First-principles data

When a short-circuited Nb(001)/Hf0.5Zr0.5O2(001)/Nb(001) capacitor with the film in the ferroelectric Pca2_1 phase (8 cation planes thick, ordered alloy, bcc Nb strained to fit the film, abrupt single-domain model, polarization counted from cubic fluorite, planes counted from the interface that the polarization points away from) is calculated with r²SCAN+rVV10 (remark: not checked against measurements), the out-of-plane polar cation-anion offset in cation plane 2 is 0.26 Å, the out-of-plane polar cation-anion offset in cation plane 3 is 0.27 Å, the out-of-plane polar cation-anion offset in cation plane 4 is 0.27 Å, the out-of-plane polar cation-anion offset in cation plane 5 is 0.28 Å, the out-of-plane polar cation-anion offset in cation plane 6 is 0.28 Å and the out-of-plane polar cation-anion offset in cation plane 7 is 0.28 Å.
We ran r²SCAN+rVV10 on a short-circuited Pt(111)/wurtzite AlN(0001)/Pt(111) capacitor (8 cation planes thick, fcc Pt strained to fit the film, abrupt single-domain model, with 1/3 N removed and 1/3 O added for each outermost cation at its top interface, polarized away from the top interface, planes counted from the interface that the polarization points away from) (remark: not checked against measurements; an electrode reconstructed) and found that its out-of-plane polar cation-anion offset in cation plane 2 is 0.59 Å, its out-of-plane polar cation-anion offset in cation plane 3 is 0.59 Å, its out-of-plane polar cation-anion offset in cation plane 4 is 0.59 Å, its out-of-plane polar cation-anion offset in cation plane 5 is 0.59 Å, its out-of-plane polar cation-anion offset in cation plane 6 is 0.59 Å and its out-of-plane polar cation-anion offset in cation plane 7 is 0.59 Å.